Simulation summary

Crystal  Symmetry  Case  Functional  Remark  Result
P42/nmc tetragonal Hf0.5Zr0.5O2, La on 6.25% of cation sites, compensating O vacancies on 1.56% of O sites  -  in-plane cell vectors of the polar phase's (111) plane scaled by +3% biaxial strain, own orientation of lowest energy, one special quasi-random Hf15Zr15La2O63 cell  HSE06 on r²SCAN+rVV10 geometries  not checked against measurements; the tetragonal cell is distorted, and is tetragonal only on average  calculated band gap (counting any defect levels) 5.5 eV
perovskite SrTiO3 with 2 Sn for Ti in 8 formula units  -  one quasi-random cell, stress-free, space group Cmc21  HSE06 on r²SCAN+rVV10 geometries  not checked against measurements; its symmetry isn't settled  calculated band gap 3.7 eV
GaN:Gd (8.33 cat%), layered hexagonal structure with the layers fixed flat  -  stress-free, Ga44Gd4N48 SQS supercell, one configuration  LDA  the same calculation in HSE06 missed its lab check; 4f levels left out  calculated band gap (counting any defect levels) 1.5 eV
P42/nmc tetragonal ZrO2, Ba on 3.12% of cation sites, compensating O vacancies on 1.56% of O sites  -  in-plane cell vectors of the polar phase's (111) plane scaled by +3% biaxial strain, own orientation of lowest energy, one special quasi-random Zr31BaO63 cell  HSE06 on r²SCAN+rVV10 geometries  not checked against measurements; the tetragonal cell is distorted, and is tetragonal only on average  calculated band gap (counting any defect levels) 5.2 eV
GaN:Sc (20.8 cat%), layered hexagonal structure with the layers fixed flat  -  stress-free, Ga38Sc10N48 SQS supercell, one configuration  HSE06 on r²SCAN+rVV10 geometries  this method missed its lab check  calculated band gap (counting any defect levels) 2.8 eV
RuO4  P-43n  -  RPBE//rev-vdW-DF2  on a k-mesh that can miss the band edges  calculated band gap 2.5 eV
monoclinic (P21/c) HfO2 with Ga on 9.38% of the cation sites and P on 9.38% of the cation sites  -  stress-free, one quasi-random Hf26Ga3P3O64 cell  PBEsol  not checked against measurements  calculated band gap (counting any defect levels) 3.7 eV
polar orthorhombic (Pca21) HfO2  -  clamped to the polar phase's (011) plane at -2% biaxial strain, in its own lowest orientation  HSE06 on r²SCAN+rVV10 geometries  not checked against measurements  calculated band gap 6.1 eV
monoclinic (P21/c) Hf0.5Zr0.5O2 with Ge on 6.25% of the cation sites and uncompensated vacancies on 3.12% of the O sites  -  stress-free, one quasi-random Hf15Zr15Ge2O62 cell  HSE06  not checked against measurements  calculated band gap (counting any defect levels) 3.3 eV
cation-deficient wurtzite GaN with 4.17% of cation sites vacant to compensate Si on 12.5% of cation sites  -  stress-free, Ga40Si6N48 SQS supercell, one configuration  HSE06 on r²SCAN+rVV10 geometries  this method missed its lab check  calculated band gap (counting any defect levels) 2.6 eV
4-formula-unit SrTiO3 perovskite supercell with 1 La substituted for Sr and 1 Al for Ti  -  (111) film, biaxial strain ε = +2%, minimum-energy configuration among those sampled, P1  DD-PBE0 on r²SCAN+rVV10 geometries  not checked against measurements; for one orientation of the dopants  calculated band gap 3.6 eV
wurtzite-structure AlN with 33.3% of its cation sites occupied by Sb  -  stress-free, Al32Sb16N48 SQS supercell, one configuration  HSE06  this method missed its lab check  calculated band gap (counting any defect levels) 1.0 eV
polar Pca2₁ phase of Hf0.5Zr0.5O2 with 6.25 cat.% Zn and compensating vacancies on 3.12% of O sites  -  stress-free, Hf15Zr15Zn2O62 SQS supercell, one configuration  HSE06  not checked against measurements  calculated band gap (counting any defect levels) 5.2 eV
5-layer stack of MoS2 in AbA BcB CbC BaB AbA stacking  -  stacking listed bottom to top, anions in uppercase  HSE06 on r²SCAN+rVV10 geometries  not checked against measurements  calculated band gap 1.5 eV
P42/nmc HfO2 containing 6.25 cation% La, 6.25 cation% Gd and compensating vacancies on 3.12% of O sites  -  stress-free, Hf28La2Gd2O62 SQS supercell, one configuration  HSE06  not checked against measurements; the tetragonal cell is distorted, and is tetragonal only on average; 4f levels left out  calculated band gap (counting any defect levels) 5.8 eV
wurtzite AlN with Y on 33.3% of the cation sites  -  (0001) film at -2% biaxial strain, one quasi-random Al32Y16N48 cell  PBEsol  the same calculation in HSE06 missed its lab check  calculated band gap (counting any defect levels) 2.7 eV
tetragonal (P42/nmc) Hf0.5Zr0.5O2 with Ca on 3.12% of the cation sites and compensating vacancies on 1.56% of the O sites  -  clamped to the polar phase's (001) plane at 0% biaxial strain, in its own lowest orientation, one quasi-random Zr16Hf15CaO63 cell  r²SCAN+rVV10  not checked against measurements  calculated band gap (counting any defect levels) 4.4 eV
P21/c monoclinic phase of HfO2 with Gd dopants at 6.25% of cation sites and charge-neutralizing O vacancies at 1.56% of sites  -  in-plane cell vectors of the polar phase's (111) plane scaled by +1% biaxial strain, own orientation of lowest energy, one special quasi-random Hf30Gd2O63 cell  r²SCAN  not checked against measurements; the monoclinic phase is strongly distorted; 4f levels left out  calculated band gap (counting any defect levels) 4.7 eV
TiO2 in the anatase structure with Ti-site substitution of 4 Si per 8 f.u.  -  single SQS, zero stress, space group P2221  DD-PBE0 on r²SCAN+rVV10 geometries  not checked against measurements  calculated band gap 3.7 eV
Ruddlesden-Popper-type Sr5Ti4O13  -  (001) film at -0.5% biaxial strain, space group Ccce  PBEsol  not checked against measurements  calculated band gap 1.9 eV
Pca2_1 HfO2:Mo with 12.5% Mo and 6.25% charge-compensating vacancies, both on the cation sublattice  -  stress-free, Hf26Mo4O64 SQS supercell, one configuration  LDA  not checked against measurements  calculated band gap (counting any defect levels) 2.1 eV
calcium and silicon co-doped GaN, hexagonal BN-like polymorph with planarity enforced, 8.33% and 8.33% of cation sites respectively  -  stress-free, Ga40Ca4Si4N48 SQS supercell, one configuration  HSE06 on r²SCAN+rVV10 geometries  this method missed its lab check  calculated band gap (counting any defect levels) 2.7 eV
AlN:Er (33.3 cat%), layered hexagonal structure with the layers fixed flat  -  stress-free, Al32Er16N48 SQS supercell, one configuration  PBEsol  the same calculation in HSE06 missed its lab check; 4f levels left out  calculated band gap (counting any defect levels) 1.4 eV
polar orthorhombic (Pca21) ZrO2  -  (001) film at +1% biaxial strain  G0W0@r²SCAN on r²SCAN+rVV10 geometries  not checked against measurements  calculated band gap 5.7 eV
wurtzite AlN, 180° domain wall, (21-30) wall plane  -  kinked IDB*, kink spacing 2½ cells, migrating by kink motion, +2% biaxial strain perpendicular to the polar axis  HSE06 on r²SCAN+rVV10 geometries  not checked against measurements; small changes of the gap are unreliable  calculated band gap (of a single domain, on the supercell's k-mesh) 5.2 eV; calculated band gap (with the walls, on the supercell's k-mesh) 5.1 eV; valence band edge relative to a single domain's 0.08 eV; conduction band edge relative to a single domain's -0.03 eV
calcium and hafnium co-doped GaN, hexagonal BN-like polymorph with planarity enforced, 12.5% and 12.5% of cation sites respectively  -  stress-free, Ga36Ca6Hf6N48 SQS supercell, one configuration  HSE06 on r²SCAN+rVV10 geometries  this method missed its lab check  calculated band gap (counting any defect levels) 2.3 eV
ZrO2 in the polar orthorhombic Pca2_1 structure doped with Ge at 6.25% of cation sites and containing uncompensated O vacancies at 3.12% of O sites  -  stress-free, Zr30Ge2O62 SQS supercell, one configuration  r²SCAN+rVV10  not checked against measurements  calculated band gap (counting any defect levels) 2.9 eV
wurtzite ZnO with 8.33% Li and 8.33% In on the cation sublattice  -  stress-free, Zn40Li4In4O48 SQS supercell, one configuration  LDA  the same calculation in HSE06 missed its lab check  calculated band gap (counting any defect levels) 0.5 eV
an α-In2Se3-type monolayer of In2Se3  -  at -2% biaxial strain, relaxed from a polar start, fourfold metal below and sixfold above  PBEsol with spin-orbit coupling  not checked against measurements; another form is lower than the polar one  calculated band gap 0.8 eV
antipolar o-HfO2 (Pbca) with uncompensated V_O on 1.56% of O sites  -  relaxed lattice, Hf32O63 simulation cell  LDA  not checked against measurements  calculated band gap (counting any defect levels) 1.6 eV
zinc blende AlN with Ga on 66.7% of the cation sites  -  stress-free, one quasi-random Ga32Al16N48 cell  HSE06 on r²SCAN+rVV10 geometries  this method missed its lab check  calculated band gap (counting any defect levels) 3.8 eV
polar Pca2₁ phase of ZrO2 with 6.25 cat.% Y and compensating vacancies on 1.56% of O sites  -  in-plane cell vectors of the polar phase's (001) plane scaled by +3% biaxial strain, own orientation of lowest energy, one special quasi-random Zr30Y2O63 cell  LDA  not checked against measurements  calculated band gap (counting any defect levels) 3.4 eV